Calculated properties

At the r²SCAN+rVV10 level, the reaction Si-OH + HF → Si-F + H2O of one molecule with one Si-OH bond in amorphous SiO$_2$ with one OH group per six Si atoms (Si$_{36}$O$_{75}$H$_6$ model) (at one 1.62 Å bond picked for a low transition state, with the attacked Si bonded to 4 O, and the leaving O to 1 H and 1 Si at an angle of 122° to the bond, in the product) (remark: the glass is a bond-switching model) shows a partial charge of the attacked silicon from Bader analysis of 3.28 e and an atoms-in-molecules (AIM) net charge of the molecule's fluorine of -0.85 e.